First-principles data

crystal, symmetry, method, imaginary part of the dielectric constant due to interband transitions at 0.5 eV, imaginary part of the dielectric constant due to interband transitions at 0.75 eV, imaginary part of the dielectric constant due to interband transitions at 1 eV, imaginary part of the dielectric constant due to interband transitions at 1.25 eV, imaginary part of the dielectric constant due to interband transitions at 1.5 eV, imaginary part of the dielectric constant due to interband transitions at 2 eV
La8PdAg2, No. 12, DFT (r2SCAN), 96, 68, 50, 40, 33, 20